Computed values

1. trigonal MgCd3Se2Te2(11-20) surface (space group P3m1), 6.8 Å thick film: DFT-PBE valence band maximum below the vacuum level 5.60 eV
2. 2H-ScCuO2(11-20) surface, 6.4 Å thick film: DFT-r2SCAN valence band maximum below the vacuum level 4.34 eV